[r2SCAN+rVV10] α-cristobalite SiO2(101) with 4.9 single silanols per nm², C atom (in C6H17HfN2S; bonded to 2 H, N and C; one of 2 alike) of the adsorbed product of the step O-Hf(NEtMe)3* + H2S → O-Hf(NEtMe)2(SH)* + HNEtMe (earlier: Hf(NEtMe)4 binds at O-H and loses NEtMe as HNEtMe), coverage 0.61 per nm² (remark: the product may have lower forms): C–H bond length = 1.10 angstrom, C–N bond length = 1.46 angstrom, r(C-C) = 1.53 angstrom, vertical distance above the highest heavy atom of the adsorbate-free surface = 2.1 angstrom
[r2SCAN+rVV10] F/a-HfO2 at 6.7 F atoms nm⁻², C atom (bonded to H and 2 C) of intact adsorbed acetylacetone (enol), coverage = 0.84/nm2 (remark: one small patch, and a learned potential made the glass; the surface is metastable, as it has a lower form): C–H bond length = 1.08 angstrom, shortest C–C bond = 1.38 angstrom, maximum C–C bond length = 1.41 angstrom, vertical distance above the highest heavy atom of the adsorbate-free surface = 0.0 angstrom